Calculated properties

Within GGA-PBEsol, lithium tetrafluoroantimonate (LiSbF4) (space group P21, #4) is found to have a net moment of 0.00 μB per atom.
Within r2SCAN+rVV10, Bi2YLi3 (space group Pmn21, #31) is found to have a net moment of 0.00 μB per atom.
Within r2SCAN+rVV10, Mg3In5Al4C4 (space group P-3m1) is found to have a net moment of 0.00 μB per atom.
PbHSCl (space group C2/m, #12) was studied in r2SCAN+rVV10, where its net moment equals 0.00 μB per atom.
Al2ThC2 (space group P63/mmc, #194) was studied in vdW-DF3-opt2, where its net moment equals 0.00 μB per atom.
Within vdW-DF3-opt2, AgBr2 (space group C2/m, #12) is found to have a net moment of 0.00 μB per atom.
LaPdSb2 (space group P4/nmm) was studied in r2SCAN+rVV10, where its net moment equals 0.00 μB per atom.
Within r²SCAN, lithium magnesium germanate (Li2MgGeO4) (space group P4122, #91) is found to have a net moment of 0.00 μB per atom.
Within r²SCAN, Ta7Cu3O19 (space group P63/m, #176) is found to have a net moment of 0.00 μB per atom.
Within r2SCAN+rVV10, Bi2InSe4Cl (space group R3m) is found to have a net moment of 0.00 μB per atom.
Within r2SCAN+rVV10, tantalum dioxyfluoride (TaO2F) (space group P4/mmm, #123) is found to have a net moment of 0.00 μB per atom.
Within r²SCAN, Ag3La3Sb4 (space group I-43d, #220) is found to have a net moment of 0.00 μB per atom.
strontium metaniobate (SrNb2O6) (space group P-31m, #162) was studied in r²SCAN, where its net moment equals 0.00 μB per atom.
Within r2SCAN+rVV10, La4Bi3 (space group I-43d) is found to have a net moment of 0.37 μB per atom.
Within r2SCAN+rVV10, Pt2RaP (space group P4/nmm, #129) is found to have a net moment of 0.00 μB per atom.
Within r2SCAN+rVV10, ZnUO4 (space group Imma) is found to have a net moment of 0.00 μB per atom.
molybdenum diselenide (MoSe2) (space group R3m, #160) was studied in HSE06+D3, where its net moment equals 0.00 μB per atom.
PbBaS2 (space group Pm, #6) was studied in r2SCAN+rVV10, where its net moment equals 0.00 μB per atom.
NbScGe (space group P4/nmm, #129) was studied in r²SCAN, where its net moment equals 0.21 μB per atom.
Within r²SCAN, Ga3Ni4Nb (space group Im-3m, #229) is found to have a net moment of 0.00 μB per atom.
Within r2SCAN+rVV10, ZnC8 (space group P-3m1, #164) is found to have a net moment of 0.00 μB per atom.
In2Cu3Ca4P5 (space group P-6m2, #187) was studied in HSE, where its net moment equals 0.00 μB per atom.
Within r²SCAN, α-gallium oxide (space group R-3c, #167) is found to have a net moment of 0.00 μB per atom.
Within r2SCAN+rVV10, In2ZrLa5 (space group P4/mmm, #123) is found to have a net moment of 0.00 μB per atom.